compound, symmetry, functional, remark, ΔE relative to the F-43m configuration [meV/atom]
MgZrRuRh, "P4/nmm, no. 129", HSE, doubtful: it includes the strain energy of another functional's geometry, 3.759